compound; theory; remark; reaction barrier measured from the adsorbed reactant [eV]
decomposition of surface-bound CH3CH(CH3)C(CH3)CH3 to surface-bound CH3C(CH3)C(CH3)CH3 and hydrogen adatom on Ru(10-15); rev-vdW-DF2; this method missed its lab check; 0.04
decomposition of surface-bound MoF4 to surface-bound MoF3 and fluorine adatom on Mo(321); r2SCAN+rVV10//rev-vdW-DF2; the same calculation in rev-vdW-DF2 missed its lab check; 0.17